According to r2SCANh, orthorhombic La2ZnO4 (space group Cmce) has an electronic permittivity of 4.46, a lowest optical vibration at Γ of 42 cm⁻¹ and a highest vibration at Γ, with the longitudinal shift of 688 cm⁻¹.

At the AMSET, without screening, in r2SCAN with spin-orbit coupling level, half-Heusler ScRhTe (temperature: 600, carriers: electrons, doping: 19) shows a mobility of electrons at 600 K by AMSET of 48 cm²/(V s), a Seebeck coefficient with 10¹⁹ electrons per cm³ at 600 K by AMSET of -493 μV/K and a peak power factor with electrons at 600 K by AMSET of 69.2 μW/(cm K²).

According to HSE06 with independent particles, trigonal Al4V2O9 (space group P-3c1) has an electronic permittivity by independent particles on HSE06's bands of 3.49 and an absorption coefficient at 193 nm on HSE06's bands of 11.83 per μm.

According to r2SCANh, CuAu-I Ga0.5Al0.5As has an electronic permittivity of 9.20, a lowest optical vibration at Γ of 96 cm⁻¹ and a highest vibration at Γ, with the longitudinal shift of 400 cm⁻¹.

According to the Bethe-Salpeter equation for an X-ray absorption spectrum (on r2SCAN's bands), BiCuW2O8 (space group P-1) has a cross-section at the first peak of the O K edge by the Bethe-Salpeter equation of 2.98 Mb.

At the r2SCAN meta-GGA level, NiAs-type NiBi (space group P6_3/mmc) shows a shear modulus of 42 GPa and a Young's modulus of 110 GPa.

At the r2SCAN meta-GGA level, the (001) surface of GaAlCl4 (space group P21/c) shows a surface energy of 0.05 J/m2.

According to r2SCAN meta-GGA, the (010) surface of ScInS3 (space group Cmc21) has an ionization energy of 6.75 eV.

At the r2SCAN+DMFT at 600 K with a fixed double counting, paramagnetic, with an assumed rate for phonons level, Re3Ni4 (space group I4/mmm) (remark: with mostly assumed scattering) shows a resistivity at 600 K by DMFT of 19 μΩ cm and a Seebeck coefficient at 600 K by DMFT of -18.6 μV/K.

According to r2SCAN meta-GGA, a (01-3) slab of triclinic La4Ce7O20 (space group P-1) has a surface energy of 0.77 J/m2.

According to MPB, on r2SCAN with the gap of HSE06, cubic SrTiO3 (space group Pm-3m) has a shortest wavelength at which a waveguide's dispersion is anomalous of 699 nm.

At the r2SCAN+rVV10 level, antiperovskite La3PbC shows a lowest plasma frequency of any direction of 2.94 eV, a highest plasma frequency of any direction of 2.94 eV, a plasma frequency along a of 2.94 eV, a plasma frequency along b of 2.94 eV, a plasma frequency along c of 2.94 eV and a root-mean-square Fermi velocity of 4.38 10⁵ m/s.

According to r2SCAN meta-GGA, a (101) slab of orthorhombic FeCoB (space group Fmmm) has a surface energy of 2.68 J/m2.

At the r2SCAN meta-GGA level, trigonal Cu2Al3 (space group P-3m1) shows a resistivity at 300 K of a square wire 8 nm wide in r2SCAN, with any correction for spin-orbit coupling of 24.0 μΩ cm, a Drude lifetime of the electrons at 300 K in r2SCAN, with any correction for spin-orbit coupling of 19.3 fs, a phonon-limited resistivity at 77 K by Ziman's formula in r2SCAN, with any correction for spin-orbit coupling of 0.79 μΩ cm, a plasma energy in r2SCAN, with any correction for spin-orbit coupling of 6.20 eV, a rise of the phonon-limited resistivity with temperature at 300 K of 0.388 % per K and a ratio of the highest to the lowest resistivity by direction in r2SCAN, with any correction for spin-orbit coupling of 1.23.

At the r2SCAN meta-GGA level, hexagonal Mn3Sn2Ge (space group P6/mmm) shows an energy of formation of -0.02 eV/atom.

According to r2SCAN meta-GGA, orthorhombic Ti5Al2Sn (space group Fmmm) (remark: the magnetic order is undecided) has a net moment of 0.00 μB/atom.